DFT results

With r²SCAN+SOC, we obtain for magnesium-site calcium in tetragonal Ba₂MgAg₂ (P4/mbm, No. 127) (1/6 substitution) a DOS near E_F (about ±0.4 eV) of 0.690 states/eV per atom. Calculations on orthorhombic Ta₃Mo (100) (Pmma, No. 51) (9.2 Å thick film) with EAM (force field) yield a surface energy γ of 2.07 J/m². Calculations on tetragonal BaAg₂Bi₂ (100) (P4/nmm, No. 129) (4.9 Å thick film) with DFT (r2SCAN) yield a surface energy γ of 0.53 J/m². With DFT (LDA), we obtain for orthorhombic KTlHgSnTe₄ (I222, No. 23) a volume per atom of 30.2 A^3/atom.